Calculated properties

crystal & case & method & remark & isotropic N-14 hyperfine coupling constant of the atom with the largest spin density, charge state +2 [MHz] \\
\hline
V_O with added N near the a-Al$_2$O$_3$/a-InGaZnO$_4$ interface & depth in a-InGaZnO$_4$ = 1.5 Å, relative to interface 1 & HSE06 & one site in one model; this method missed its lab check & 39.6 \\